DFT results

IrCoCu2Al6 [P3m1] | HSE06 hybrid DFT | DOS near EF (about ±0.4 eV) 0.201 states/eV per atom
FeNi6Ge [P4/mmm], Fe-site Co, site fraction 1/4 | r2SCAN meta-GGA | DOS near EF (about ±0.4 eV) 0.666 states/eV per atom | electron spin polarization in an energy window around EF -54.06 % | net spin magnetisation per cell 24.33 μ_B | maximum spin magnetic moment on a single atom 3.267 μ_B
Nb3Te4 [P63/m], Nb-site Na, site fraction 1/18 | HISS | DOS near EF (about ±0.4 eV) 0.152 states/eV per atom
Ag6GaSn [P4/mmm] | DFT (PBEsol) (remark: doubtful) | DOS near EF (about ±0.4 eV) 0.283 states/eV per atom
AuCu4 [C2/m], neutral Au vacancy, calculated in a cell of 30 atoms | vdW-DF-cx | DOS near EF (about ±0.4 eV) 0.285 states/eV per atom
TaWGe2Si2 [P4/mmm], neutral Ge vacancy, calculated in a cell of 24 atoms | r2SCAN meta-GGA | DOS near EF (about ±0.4 eV) 0.376 states/eV per atom
CaPt3Si [I4mm], neutral O interstitial, 25-atom cell | r2SCAN meta-GGA | DOS near EF (about ±0.4 eV) 0.249 states/eV per atom
SrAu3Ge [C2/m], neutral Ge vacancy, 30-atom cell | WC | DOS near EF (about ±0.4 eV) 0.355 states/eV per atom
Ni4AuGa3 [P4/mmm] | DFT (PBEsol) | DOS near EF (about ±0.4 eV) 0.495 states/eV per atom
Pd3CuZn2 [P4/mmm] | SCAN | DOS near EF (about ±0.4 eV) 0.272 states/eV per atom
Pd5AgSe [P4/mmm], Mn substituting for Pd (12-fold site), 1 in 20 | r2SCAN meta-GGA | DOS near EF (about ±0.4 eV) 0.467 states/eV per atom | electron spin polarization in an energy window around EF -4.32 % | net spin magnetisation per cell 4.87 μ_B | maximum spin magnetic moment on a single atom 4.409 μ_B
GdVO3 [Pnma] | DFT (PBEsol) (remark: not the ground state) | DOS near EF (about ±0.4 eV) 0.891 states/eV per atom | electron spin polarization in an energy window around EF 6.93 % | polycrystalline shear modulus in the Voigt-Reuss-Hill approximation 75.87 GPa | Young's modulus (Voigt–Reuss–Hill average) 201.7 GPa | maximum spin magnetic moment on a single atom 6.864 μ_B | polycrystalline Poisson's ratio ν (Hill average) 0.329